Calculated properties

| crystal | space group | case | method | cubic-to-harmonic force ratio in percent at classical thermal displacements | 4ph percentage of the scattering rate of heat-carrying modes | off-diagonal contribution to lattice thermal conductivity in percent |
|---|---|---|---|---|---|---|
| BaPtO3 | P63mc | at 600 K | DFT (r2SCAN) | 21 | 18 | 6 |